Compound, Symmetry, Case, Functional, εs (AMSET input), Effective polar-optical-phonon (POP) energy [meV]
InSbSe3, C2/m, "temperature: 600, bands: hse06, carriers: electrons, doping: 19", phonons at Γ and the response to a field (r2SCAN+rVV10), 32.6, 20